First-principles data

Crystal & Symmetry & Theory & Theoretical bandgap [eV] \\
\hline
Zr6CN5 & C2/m & revTPSS & 0.00 \\